PBEsol+DMFT predicts that LaNiO3 (space group R-3c) has a largest lasting moment of a d shell in the paramagnet of 0.532 μB and a largest instantaneous moment of a d shell of 1.341 μB.
PET-MAD-S 1.6 (machine-learned potential) predicts that Ag3Cd2HgP3S12 (space group C2) has a shear modulus (Hill average) of 9.75 GPa, a Young's modulus (Hill average) of 26.63 GPa, a highest zone-centre vibration of the computed cell of 534.5 cm⁻¹, an energy of mixing from AgHgPS4 and AgCdPS4 in the I-4 structure of -0.170 meV/atom, a Poisson's ratio (Hill average) of 0.365 and a longitudinal speed of sound in a polycrystal of 3.412 km/s.
r²SCAN predicts that Co3Ir6ScZr2 (space group C2/m) has a net magnetic moment of 0.60 μB/atom.
optB88-vdW gives Sn4As3Se (space group Cmmm) a calculated band gap of 0.00 eV.
r2SCAN+D3(BJ) predicts that zinc replacing aluminum (Zn_Al) (site 2 of 4) in Al4GaInAs6 (space group Pm) (1 in 16) (remark: doubtful: it includes the strain energy of another functional's geometry) has a substitution energy of 1.24 eV.
r²SCAN gives a neutral krypton interstitial defect (Kr_i) in Al3Ir2 (space group P-3m1) (45-atom cell, Al-rich) a formation energy of 4.42 eV.
r²SCAN predicts that a neutral zinc vacancy (V_Zn) (next to 4 S) in Zn3CdS2Se2 (space group R3m) (32-atom cell, from the pure elements) has a formation energy of 4.35 eV.
r²SCAN gives neutral sulfur on the tin site (S_Sn) (site 1 of 2) in SnPbSSe (space group Cm) (36-atom cell) a mean outward shift of the defect site's first shell of neighbours of 0.209 Å and a largest shift of a host atom of 0.586 Å.
PET-OMat-S (machine-learned potential) predicts that Hf4GeSi(100) surface (space group I422) (9.8 Å film) has a surface energy of 2.28 J/m2.
revTPSS predicts that Bi2Ge2O7 (space group C2/m) has a calculated band gap of 2.11 eV.
HSE12 predicts that BaCuP2O7 (space group P-1) has a calculated gap between filled and empty levels of 4.995 eV and a largest spin moment on one atom of 0.824 μB.
HISS predicts that Pt2HfMgSb2(110) surface (space group I-42d) (8.9 Å film) (remark: doubtful: it includes the strain energy of another functional's geometry) has a surface energy of 1.41 J/m2.
MACE-MPA-0 (machine-learned potential) gives neutral arsenic on the aluminum site (As_Al) (site 2 of 4) in Al3P2As (space group P-4m2) (48-atom cell, from the pure elements) a formation energy of 2.41 eV.
HSE predicts that SnRh6W (space group P4/mmm) has a density of states within about 0.4 eV of the Fermi level of 0.416 states/eV per atom.
TM predicts that the (11-20) face of strontium metatantalate (SrTa2O6) (space group P-31m) (10.6 Å film) has an ionization energy of 7.55 eV.
r²SCAN predicts that Ni3Ta2Ge(10-10) surface (space group P6_3/mmc) (12.6 Å film) has a work function of 4.43 eV.
GGA-PBEsol predicts that Co5Cr(010) surface (space group Cm) (6.2 Å film) (remark: doubtful: the cells may be in different spin or electronic states, so their differences needn't come from the stated change) has a net magnetic moment of 1.18 μB/atom.
HSE predicts that InRu4Sc5 (space group P4/mmm) has a density of states within about 0.2 eV of the Fermi level of 0.426 states/eV per atom.
HSE06+D3(BJ) predicts that NiIrSe4 (space group C2/m) has a density of states within about 0.2 eV of the Fermi level of 0.264 states/eV per atom.
GGA-PBEsol predicts that neutral interstitial germanium (Ge_i) in NiCo3Ge8 (space group C2) (36-atom cell, from the pure elements) has a formation energy of 2.67 eV.
HSE gives PbF3 (space group Fm-3m) a lattice constant a of 9.013 Å, a density of 4.793 g/cm³, a mean distance to the nearest neighbour of 2.117 Å and a mean distance from F to its nearest neighbour of 2.072 Å.
OFR2 predicts that Zr4RuOs3Fe4Sn4 (space group P-43m) (remark: doubtful: it includes the strain energy of another functional's geometry) has an energy of mixing from ZrRuFeSn and ZrOsFeSn in the P-43m structure of -2.159 meV/atom.
r²SCAN gives IrZr6Sb2 (space group P-62m) a density of states within about 0.4 eV of the Fermi level of 0.737 states/eV per atom.
HSE predicts that ScKTeS (space group C2/m) has a calculated band gap of 1.59 eV.
LDA+SOC gives a (111) film of YbIn3 (about 8 Å thick) a work function of 3.97 eV.
HSE gives the (110) surface of Hf5Fe4Zn (space group P4/mmm) (8.8 Å film) a calculated band gap of 0.00 eV.
GGA-PBEsol predicts that CoY6Br10(001) surface (space group P-1) (8.4 Å film) has a net magnetic moment of 0.05 μB/atom.
GGA-PBEsol predicts that a neutral Cs vacancy in CsZnAs (space group P-6m2) (36-atom cell, from the pure elements) (remark: doubtful) has a formation energy of 1.62 eV.
HSE gives Rh4Ir (space group R-3m) a calculated band gap of 0.00 eV.
HSE predicts that AgPtSc (space group P4/nmm) (remark: doubtful: it includes the strain energy of another functional's geometry) has a formation energy of -0.82 eV/atom.
HSE predicts that silicon replacing arsenic (Si_As) (next to 6 Nb) in NbTaCAs (space group P-6m2) (1 in 8) has a density of states within about 0.4 eV of the Fermi level of 0.267 states/eV per atom.
SevenNet-l3i5 (machine-learned potential) gives HfTa2MoC3 (space group R3m) a bulk modulus of 238 GPa.